Formula & Space group & Case & Functional & Transition level (+/−) above E_v [eV] & Transition level (+/−) below E_c [eV] \\
\hline
orthorhombic BaCaGa4O8 & Imm2, #44 & Ga-on-Ca antisite defect (Ga_Ca) & r2SCAN with HSE06 band edges & 3.97 & 0.95 \\